DFT results

| crystal | system | method | result |
|---|---|---|---|
| gaseous AsO2H⁺ | doublet, cation of: hydridodioxoarsenic | ωB97X-D3(BJ) | shortest centre–ligand As–O bond distance 1.572 Å; longest center-to-ligand As–O distance 1.720 Å; r(As-H) 1.508 Å; smallest angle between As–H and As–O bonds at the same As atom 106 °; largest ∠H–As–O 131 °; O-As-O bond angle 123 ° |
| gaseous As(OH)2 | - | PBE0-D3(BJ) | d_min(As-O), central atom to ligand 1.772 Å; d_max(As-O), center to ligand 1.795 Å; central As atomic charge from intrinsic atomic orbitals 0.79 e; Bader partial charge on the As centre 1.17 e |
| gaseous AsO2Cl⁺ | doublet, cation of: chlorodioxoarsenic | ωB97X-D3(BJ) | shortest centre–ligand As–O bond distance 1.575 Å; longest center-to-ligand As–O distance 1.721 Å; r(As-Cl) 2.028 Å; smallest angle between As–Cl and As–O bonds at the same As atom 105 °; largest ∠Cl–As–O 131 °; O-As-O bond angle 124 ° |
| gaseous AsO(OH) | name: hydroxooxoarsenic | ωB97X-D3(BJ) | shortest centre–ligand As–O bond distance 1.608 Å; longest center-to-ligand As–O distance 1.763 Å; O-As-O bond angle 105 ° |